Simulation summary

compound & case & theory & remark & result \\
\hline
amorphous silicon oxycarbide with 9% C and no H (modelled as Si42C10O64) & reaction Si-C + H2S → Si-SH + H-C of one molecule with one Si-C bond, at one 2.05 Å bond picked for a low transition state, with the attacked Si bonded to 2 O and 2 C, and the leaving C to 4 Si at angles of 100°, 101° and 113° to the bond, with the molecule beside it, before it reacts & r²SCAN+rVV10 & the glass is a bond-switching model & Bader charge on the attacked Si atom 2.95 e; AIM charge on the departing carbon atom -2.66 e; Bader charge on the S atom of the molecule 0.07 e; atoms-in-molecules (AIM) net charge of the transferred hydrogen -0.01 e \\
amorphous SiOₓ with x = 1.5 (modelled as Si44O66) & reaction Si-Si + H2 → Si-H + H-Si of one molecule with one Si-Si bond, at one 2.34 Å bond picked as typical, with the attacked Si bonded to 2 O and 2 Si, and the leaving Si to 4 Si at angles of 96°, 97° and 104° to the bond, with the molecule beside it, before it reacts & r²SCAN+rVV10 & the glass is a bond-switching model & Bader charge on the attacked Si atom 1.58 e; AIM charge on the departing silicon atom 0.30 e; Bader effective charge of the attacking H atom from the molecule 0.08 e; atoms-in-molecules (AIM) net charge of the transferred hydrogen -0.09 e \\
amorphous SiO$_2$ containing one OH for every six silicon atoms (simulated as Si$_{36}$O$_{75}$H$_6$) & reaction Si-OH + HBr → Si-Br + H2O of one molecule with one Si-OH bond, at one 1.61 Å bond picked as typical, with the attacked Si bonded to 4 O, and the leaving O to 1 H and 1 Si at an angle of 121° to the bond, before the molecule comes & r²SCAN+rVV10 & the glass is a bond-switching model & Bader charge on the attacked Si atom 3.25 e; AIM charge on the departing oxygen atom -1.47 e \\
Si$_2$N$_2$O (amorphous) & reaction Si-N + HCl → Si-Cl + H-N of one molecule with one Si-N bond, in the product, attacked Si[1O, 3N] on a representative 1.76 Å bond, leaving N[3Si] at 134° and 139° to the bond & r²SCAN+rVV10 & a learned potential made the glass & Bader charge on the attacked Si atom 3.05 e; AIM charge on the departing nitrogen atom -1.96 e; Bader charge on the Cl atom of the molecule -0.76 e; atoms-in-molecules (AIM) net charge of the transferred hydrogen 0.42 e \\
borosilicate glass (BSG) with 4 B atoms per 15 Si atoms (Si$_{30}$B$_8$O$_{72}$ cell) & reaction Si-O + H2 → Si-H + H-O of one molecule with one Si-O bond, at one 1.63 Å bond picked for a low transition state and for a low product, with the attacked Si bonded to 4 O, and the leaving O to 1 B and 1 Si at an angle of 137° to the bond, in the product & r²SCAN+rVV10 & the glass is a bond-switching model & Bader charge on the attacked Si atom 3.12 e; AIM charge on the departing oxygen atom -1.42 e; Bader effective charge of the attacking H atom from the molecule -0.66 e; atoms-in-molecules (AIM) net charge of the transferred hydrogen 0.63 e \\
a-SiCN:H with 21 at.% H (modeled as Si$_{46}$N$_{32}$C$_{26}$H$_{28}$) & reaction Si-N + HCl → Si-Cl + H-N of one molecule with one Si-N bond, at one 1.71 Å bond picked for a low transition state and as typical, with the attacked Si bonded to 1 H and 3 N, and the leaving N to 1 H and 2 Si at angles of 92° and 131° to the bond, at the transition state & r²SCAN+rVV10 & the glass is a bond-switching model; the highest of 2 saddles; the attacked bond doesn't fully break & Bader charge on the attacked Si atom 2.96 e; AIM charge on the departing nitrogen atom -1.90 e; Bader charge on the Cl atom of the molecule -0.58 e; atoms-in-molecules (AIM) net charge of the transferred hydrogen 0.43 e \\
regular-density glassy SiO$_2$ (structure created by bond switching) & reaction Si-O + HBr → Si-Br + H-O of one molecule with one Si-O bond, for one 1.61 Å bond taken as typical, leaving O linking 2 Si at 146°, attacked Si 4-fold coordinated by O, before uptake of the gas molecule & r²SCAN+rVV10 & the glass is a bond-switching model & Bader charge on the attacked Si atom 3.27 e; AIM charge on the departing oxygen atom -1.63 e \\